DFT results

formula, space group, system, theory, remark, minimum optical phonon frequency ω_min at the Γ point (imaginary modes negative) [cm⁻¹]
hexagonal Ba₂Ga₃Si, "P6/mmm, hexagonal", biaxially strained by -2% in the (112̄0) plane, PET-OMat-S (machine-learned potential), -, 62.82
rhombohedral NaRuF₆, "R3̄, rhombohedral", biaxially strained by +0.5% in the (0001) plane, hybrid DFT (HSE06), doubtful: it relaxed to a cell whose proportions differ from the given one's by over 8%, 23.29
trigonal HgBe₂SSe₂, "P3m1, trigonal", -, DFT (r2SCAN), -, 32.06
rhombohedral Zr₃SeS₅, "R3, rhombohedral", -, PET-OMat-S+D3(BJ) (machine-learned potential), -, 65.27